Computed values

r²SCAN+U predicts that A-site-ordered perovskite DyCu3Fe4O12 (at T = 600 K) has a phonon frequency below which 50% of the heat is carried of 113 cm⁻¹ and a phonon frequency below which 90% of the heat is carried of 512 cm⁻¹.

r2SCAN gives tetragonal CrMnRuGe (I-4m2) a volume per atom of 13.7 Å³ per atom.

r²SCAN with spin–orbit coupling predicts that hexagonal TiMnGa (P63/mmc) has an orbital moment μ_L of Ti for spins parallel to the c axis of -0.018 μ_B, an orbital moment μ_L of Mn for spins parallel to the c axis of 0.011 μ_B, a Ti orbital moment for magnetization along the a axis of -0.021 μ_B and a Mn orbital moment for magnetization along the a axis of 0.009 μ_B.

r2SCAN predicts that monoclinic ordered Sr0.5Ca0.5N2 (C2) has a square root of the a-axis mean-square displacement of N at 298 K of 0.100 Å, an RMS atomic displacement (N, b axis, 298 K) of 0.093 Å and a root-mean-square displacement of nitrogen along the c axis at 298 K of 0.095 Å.

r²SCAN+rVV10 predicts that C12H10Cl2HgN2O4 (P-1) has a 50 K vibrational entropy of 62 J/(mol K).

r²SCAN with HSE06 band edges predicts that substitutional O on the N site in tetragonal Sr2CaBN3 (P4/mmm) (at (0, 0, 0) on Wyckoff site 1a, growth optimized to form this defect) (remark: further charges may be stable) has an E_f(q = 0, E_F = E_VBM) of 0.73 eV.

r2SCAN predicts that Ni2Pd13 (P-1) has an EFG tensor eigenvalue V_zz for Ni of 2.09 ×10²¹ V/m², an asymmetry parameter η of the Ni EFG tensor of 0.66, an unsigned quadrupole coupling constant (QCC) of Ni of 8.17 MHz and a highest NQR transition frequency for Ni of 4.38 MHz.

r²SCAN with spin–orbit coupling predicts that orthorhombic LaMnInTe3 (Cmcm) has an orbital magnetic moment of manganese with spins along [1 −0.47 0] of 0.036 μ_B and an orbital magnetic moment of manganese with spins along [1 0.20 0] of 0.037 μ_B.

r2SCAN gives monoclinic SrCu3P2 (C2/m) a hydrostatic bulk modulus of 70.7 GPa and an A^U of 0.40.

HSE06 with spin–orbit coupling predicts that holes in Bi2MgTe4 (R-3m) has an absolute Seebeck coefficient S(T = 900 K) at doping level N = 1e+19 cm⁻³ of 44 uV/K.

r2SCAN predicts that orthorhombic CrPtB (Cmcm) has an EFG tensor eigenvalue V_zz for B of 0.45 ×10²¹ V/m², an unsigned quadrupole coupling constant (QCC) of B of 0.437 MHz and a highest NQR transition frequency for B of 0.227 MHz.

r²SCAN+rVV10 predicts that orthorhombic La4SbP2 (Cmcm) has a bulk resistivity times mean free path along the axis where the product is largest of 90.9 ×10⁻¹⁶ Ω m².

r²SCAN with spin–orbit coupling gives orthorhombic Fe2Ni3Pt3 (Pmmm) a MAE density of 1.63 MJ/m³, a magneto-crystalline anisotropy energy E_MCA of 0.21 meV per magnetic atom, an anisotropy field of 3.5 T, a dimensionless magnetic hardness (κ) of 1.22 and a theoretical maximum energy product of 276 kJ/m³.

r²SCAN with HSE06 band edges gives substitutional Sb on the Sn site in orthorhombic TiSn3O8 (Immm) (2b site (0, 0.5, 0.5)) a number of unpaired electrons per defect of charge -1 of 0.00.

r2SCAN gives tetragonal CoIrGaAl (P4mm) an EFG tensor eigenvalue V_zz for Ir of -2.44 ×10²¹ V/m² and an asymmetry parameter η of the Ir EFG tensor of 0.00.

r²SCAN with HSE06 band edges predicts that substitutional Si on the vanadium site in zircon-type LuVO4 (I41/amd) (in the growth regime where the defect forms most readily) (remark: further charges may be stable) has an E_f(q = 0, E_F = E_VBM) of 1.55 eV and an E_f(q = -1, E_F = E_VBM) of 2.98 eV.

r²SCAN with spin–orbit coupling gives monoclinic BaCrSeO6 (C2) a MAE density of 0.040 MJ/m³ and a magneto-crystalline anisotropy energy E_MCA of 0.031 meV per magnetic atom.

r2SCAN gives tetragonal NbRhPdAu (I-4m2) an unsigned quadrupole coupling constant (QCC) of Au of 181 MHz and a highest NQR transition frequency for Au of 90.7 MHz.

r²SCAN+rVV10 gives monoclinic CH4LiN3 (P21/c) (at T = 300 K) a lattice contribution to the thermal diffusivity of 1.8 mm²/s and a heat-capacity-weighted anharmonic linewidth-to-frequency ratio in percent of 1.9.

r²SCAN+rVV10 with HSE06 band edges predicts that PbS(110) deposited on trigonal SiO2(01-11) (remark: this method missed its lab check) has a conduction band offset E_c(PbS) − E_c(SiO2) of -3.56 eV.

r²SCAN with spin–orbit coupling gives Y3Fe4B4C3 (I4/mmm) an orbital moment μ_L of Fe for spins parallel to the c axis of 0.045 μ_B and a Fe orbital moment for magnetization along the a axis of 0.061 μ_B.

r2SCAN predicts that the 193Ir Mössbauer spectrum of tetragonal IrPt3Zn4 (P4/mmm) has an Ir Mössbauer ΔE_Q of 1.80 mm/s, an EFG tensor eigenvalue V_zz for Ir of 11.6 ×10²¹ V/m² and an asymmetry parameter η of the Ir EFG tensor of 0.00.

r²SCAN+rVV10 with HSE06 band edges predicts that Cd2GeAs4(100) deposited on CaF2(111) has a valence band offset E_v(Cd2GeAs4) − E_v(CaF2) of 4.62 eV and a conduction band offset E_c(Cd2GeAs4) − E_c(CaF2) of -4.14 eV.

HSE06 gives H at an interstitial site in tetragonal In2AlSb3 (I-4m2) a (+1/−1) CTL above the VBM of 0.51 eV and a (+1/−1) CTL below the CBM of 0.43 eV.